Simulation summary

MgMnTiP3O12 in Cc by r²SCAN+U shifted to the HSE06 gap -> refractive index n (λ → ∞) 1.79, high-frequency dielectric constant ε∞ 3.19, real part of the complex refractive index at 589 nm 1.84, long-wavelength birefringence 0.036, birefringence at a wavelength of 589 nm 0.043, Abbe number (νd) 15
CrSn3P6O24 in R3 by r²SCAN shifted to the HSE06 gap -> refractive index n (λ → ∞) 2.11, high-frequency dielectric constant ε∞ 4.45, real part of the complex refractive index at 589 nm 2.80, long-wavelength birefringence 0.056, birefringence at a wavelength of 589 nm 0.648, threshold energy for direct absorption of 1 per micrometer 1.66 eV
Nd2ScRhO6 in P21/c by r²SCAN shifted to the HSE06 gap -> refractive index n (λ → ∞) 2.18, high-frequency dielectric constant ε∞ 4.75, real part of the complex refractive index at 589 nm 2.24, long-wavelength birefringence 0.042, birefringence at a wavelength of 589 nm 0.047, Abbe number (νd) 30
Fr2PBr5 in I4mm by r²SCAN+rVV10 shifted to the HSE06 gap -> refractive index n (λ → ∞) 1.97, high-frequency dielectric constant ε∞ 3.90, real part of the complex refractive index at 589 nm 2.08, long-wavelength birefringence 0.230, birefringence at a wavelength of 589 nm 0.313, Abbe number (νd) 11
LaTlLi2O4 in I-42m by r²SCAN shifted to the HSE06 gap -> refractive index n (λ → ∞) 2.08, high-frequency dielectric constant ε∞ 4.31, real part of the complex refractive index at 589 nm 2.16, long-wavelength birefringence 0.006, birefringence at a wavelength of 589 nm 0.009, Abbe number (νd) 17
NpLa2Rb3Se6 in C2/m by r²SCAN+rVV10 shifted to the HSE06 gap -> refractive index n (λ → ∞) 2.22, high-frequency dielectric constant ε∞ 4.92, real part of the complex refractive index at 589 nm 2.40, long-wavelength birefringence 0.171, birefringence at a wavelength of 589 nm 0.321, threshold energy for direct absorption of 1 per micrometer 2.33 eV
TbCs3F6 in Fm-3m by r²SCAN shifted to the HSE06 gap (remark: 4f levels left out) -> refractive index n (λ → ∞) 1.47, high-frequency dielectric constant ε∞ 2.15, real part of the complex refractive index at 589 nm 1.47, Abbe number (νd) 81, threshold energy for direct absorption of 1 per micrometer 7.89 eV, calculated E_onset − Eg 0.22 eV
Ca3Si4P6 in P21/m by r²SCAN shifted to the HSE06 gap -> refractive index n (λ → ∞) 3.05, high-frequency dielectric constant ε∞ 9.29, real part of the complex refractive index at 589 nm 3.52, long-wavelength birefringence 0.167, birefringence at a wavelength of 589 nm 0.286, threshold energy for direct absorption of 1 per micrometer 2.02 eV
AmCrCaO4 in P-1 by r²SCAN+U shifted to the HSE06 gap -> refractive index n (λ → ∞) 2.10, high-frequency dielectric constant ε∞ 4.39, real part of the complex refractive index at 589 nm 2.16, long-wavelength birefringence 0.059, birefringence at a wavelength of 589 nm 0.069, Abbe number (νd) 17
Zn3Te2O6Cl2 in C2/m by r²SCAN+rVV10 shifted to the HSE06 gap -> refractive index n (λ → ∞) 1.91, high-frequency dielectric constant ε∞ 3.66, real part of the complex refractive index at 589 nm 1.96, long-wavelength birefringence 0.127, birefringence at a wavelength of 589 nm 0.138, Abbe number (νd) 28
PbCo2H3P3O9 in Cm by r²SCAN+U shifted to the HSE06 gap -> refractive index n (λ → ∞) 1.78, high-frequency dielectric constant ε∞ 3.18, real part of the complex refractive index at 589 nm 1.81, long-wavelength birefringence 0.015, birefringence at a wavelength of 589 nm 0.016, Abbe number (νd) 46
PdTl2I2Cl2 in Pmm2 by r²SCAN+rVV10 shifted to the HSE06 gap -> refractive index n (λ → ∞) 2.22, high-frequency dielectric constant ε∞ 4.93, real part of the complex refractive index at 589 nm 2.40, long-wavelength birefringence 0.281, birefringence at a wavelength of 589 nm 0.464, threshold energy for direct absorption of 1 per micrometer 2.36 eV